Calculations on MoCo2B2 [I4/mmm] with r²SCAN+rVV10 yield a density of states within about 0.2 eV of the Fermi energy of 0.592 states/eV per atom.
With DFT-PBEsol, we obtain for NbCu2 [Immm] a density of states within about 0.2 eV of the Fermi energy of 0.546 states/eV per atom, a mean carrier speed at the Fermi energy of 3.972 10⁵ m/s, a direction-averaged Drude plasma frequency of 5.261 eV and a direction-averaged ρλ of 11.49 10⁻¹⁶ Ω m².
With HSE12s, we obtain for marcasite-type RuN2 a density of states within about 0.2 eV of the Fermi energy of 0.212 states/eV per atom.
Calculations on MoRu2Ni [P4/mmm] with HSE03 yield a density of states within about 0.2 eV of the Fermi energy of 0.450 states/eV per atom and a mean carrier speed at the Fermi energy of 6.396 10⁵ m/s.
Calculations on Pt2Au [I4/mmm] (on the lattice of Pt2Pd) with r²SCAN+rVV10 yield a density of states within about 0.2 eV of the Fermi energy of 1.116 states/eV per atom and a mean carrier speed at the Fermi energy of 4.084 10⁵ m/s.
With vdW-DF-cx, we obtain for W4NiGaC2 [P-6m2] (remark: doubtful: the average over energy may be far from the value at the Fermi level itself, and can even change the other way) a density of states within about 0.2 eV of the Fermi energy of 0.680 states/eV per atom.
With vdW-DF-C09, we obtain for LiBa2RuO6 [Fm-3m] a density of states within about 0.2 eV of the Fermi energy of 0.554 states/eV per atom.
Calculations on PtS [R3m] with rSCAN yield a density of states within about 0.2 eV of the Fermi energy of 0.368 states/eV per atom.
Calculations on ZrSi2 [Cmcm] (+3% uniaxial strain along [100], other dimensions held) with DFT-r2SCAN yield a density of states within about 0.2 eV of the Fermi energy of 0.262 states/eV per atom, a strain energy per atom of 11.26 meV atom⁻¹ and a uniaxial stress (tension positive) of 6.955 GPa.
With DFT-PBEsol, we obtain for Zr4InB2S [P-6m2] a density of states within about 0.2 eV of the Fermi energy of 0.494 states/eV per atom, a G_Hill of 76.51 GPa, an E_Hill of 189.9 GPa, an elastic tensor component C11 of 228.3 GPa, an elastic tensor component C12 of 78.52 GPa and an elastic tensor component C13 of 67.61 GPa.
With optB86b-vdW, we obtain for D022 NbPd3 (-1.5% biaxial strain in the (110) plane) a density of states within about 0.2 eV of the Fermi energy of 0.488 states/eV per atom, a mean carrier speed at the Fermi energy of 4.485 10⁵ m/s, a strain energy per atom of 8.679 meV atom⁻¹ and a mean in-plane stress σ_∥ (positive = tensile) of -6.067 GPa.
With r²SCAN+D3(BJ), we obtain for HfPt2Se3Te3 [P3m1] a density of states within about 0.2 eV of the Fermi energy of 0.207 states/eV per atom.